Calculations on RbLiNbBr6 (P-31c) with r²SCAN+rVV10 yield a net magnetization of 0.039 T.